{"compound": "Al(Me-amd)Cl2 adsorbed on Al/Cu-terminated η2-CuAl(001) (axes b < c < a)", "system": "Me-amd: N,N'-dimethylacetamidinate", "method": "detailed balance with unit sticking on optB88-vdW//rev-vdW-DF2", "remark": "the same calculation in rev-vdW-DF2 missed its lab check on binding energies", "log10 of the rate constant for desorption in s⁻¹ at 200 °C": -2.4, "log10 of the rate constant for desorption in s⁻¹ at 300 °C": 1.4, "log10 of the rate constant for desorption in s⁻¹ at 400 °C": 4.1}
{"compound": "CH3CHCHN(CH3)CH3* on Al/Cu-terminated θ-CuAl2(101)", "method": "detailed balance with unit sticking on rev-vdW-DF2", "remark": "this method missed its lab check on binding energies", "log10 of the rate constant for desorption in s⁻¹ at 200 °C": 8.4, "log10 of the rate constant for desorption in s⁻¹ at 300 °C": 9.9, "log10 of the rate constant for desorption in s⁻¹ at 400 °C": 11.0}
{"compound": "AlH2(dmap) adsorbed on Al-terminated Ni2Al3(10-11)", "system": "dmap: 1-dimethylamino-2-propoxide", "method": "detailed balance with unit sticking on rev-vdW-DF2", "remark": "this method missed its lab check on binding energies", "log10 of the rate constant for desorption in s⁻¹ at 200 °C": -7.2, "log10 of the rate constant for desorption in s⁻¹ at 300 °C": -2.6, "log10 of the rate constant for desorption in s⁻¹ at 400 °C": 0.5}
{"compound": "Ru(dmbd)(CO)3 adsorbed on Al/Ru-terminated RuAl(110)", "system": "dmbd: 2,3-dimethylbutadiene", "method": "detailed balance with unit sticking on r2SCAN+rVV10//rev-vdW-DF2", "remark": "the same calculation in rev-vdW-DF2 missed its lab check on binding energies; some starts fell apart, so it may be short-lived; the slab's lower magnetic state isn't used", "log10 of the rate constant for desorption in s⁻¹ at 200 °C": -18.0, "log10 of the rate constant for desorption in s⁻¹ at 300 °C": -11.3, "log10 of the rate constant for desorption in s⁻¹ at 400 °C": -6.6}